{"formula": "silicon-rich hydrogenated amorphous silicon nitride (SiN:H) with 13% H (modelled as Si52N56H16)", "case": "reaction Si-H + HF → Si-F + H2 of one molecule with one Si-H bond, at one 1.48 Å bond picked as typical, with the attacked Si bonded to 1 H, 2 N and 1 Si, and the leaving H to 1 Si, with the molecule beside it, before it reacts", "xc": "r²SCAN+rVV10", "remark": "the glass is a bond-switching model", "distance from the attacked Si to the leaving H [Å]": 1.48, "distance from the attacked Si to the molecule's F [Å]": 3.69, "distance from the molecule's F to the transferred H [Å]": 0.99, "distance from the leaving H to the transferred H [Å]": 2.65}
{"formula": "AlN(10-10), with one NH2 on each top Al and one H on each top N, after replacing 4.3 NH2 per nm² by F", "case": "0.93 nm² surface cell", "xc": "r²SCAN+rVV10", "highest occupied level of the slab's upper half (relative to vacuum) [eV]": -6.40, "lowest unoccupied level of the slab's upper half (relative to vacuum) [eV]": -2.01}
{"formula": "hexagonal LiZnGe", "sg": "P6̄m2, no. 187", "case": "r2SCAN-optimized geometry", "xc": "LAK", "product ρλ of resistivity and mean free path (constant mean free path, along a) [×10⁻¹⁶ Ω m²]": 20.2, "product ρλ of resistivity and mean free path (constant mean free path, along c) [×10⁻¹⁶ Ω m²]": 51.8, "product ρλ of resistivity and mean free path (constant mean free path, from the conductivity's mean over directions) [×10⁻¹⁶ Ω m²]": 25.3}
{"formula": "gaseous MoS", "case": "name: molybdenum monosulfide", "xc": "binary-encounter-Bethe (BEB) theory on Hartree-Fock orbitals with an ωB97M-V threshold", "remark": "not checked against measurements; its ionization threshold is unsure; Hartree-Fock's electronic state may differ from DFT's", "peak total electron-impact ionization cross section [Å²]": 9.75, "electron energy at the peak of the ionization cross section [eV]": 59}